Computed values

formula, case, functional, remark, segregation energy from a substitutional site in bulk Mo (negative if bound) [eV]
Bi impurity at the bcc-Mo Σ13(431)[-111] STGB, "Mo substitutional site, 2.3 Å off the boundary plane, 1 solute/1.01 nm²", DFT (r2SCAN), this method missed its lab check, -0.60